Formula & Space group & Case & Theory & Remark & Result \\
\hline
Mg2Ta2O7 & C2/m & - & WC & doubtful: it includes the strain energy of another functional's geometry & formation enthalpy -2.83 eV atom⁻¹ \\
Pt4FeZn3 & I4/mmm & - & GGA-PBEsol & - & cell volume per atom 13.9 Å³/atom \\
InAl3As2P2 & Pm & at the lattice parameters of GaAl3As2P2 & GGA-PBEsol & - & CBM effective mass 0.31 m_0 \\
Cu2ZnZrSe4 & Ama2 & - & r²SCAN & - & cell volume per atom 21.4 Å³/atom \\
Ti4AuTl3 & P4/mmm & - & HISS+SOC & - & computed VBM–CBM gap 0.00 eV \\
Cs2KCrF6 & Fm-3m & - & HSE & - & computed VBM–CBM gap 5.93 eV \\
Ta2NbGe2 & P4/mbm & - & GGA-PBEsol & - & cell volume per atom 16.3 Å³/atom \\
TlSbF4 & C2 & - & DFT-LDA & doubtful: it includes the strain energy of another functional's geometry & formation enthalpy -2.29 eV atom⁻¹ \\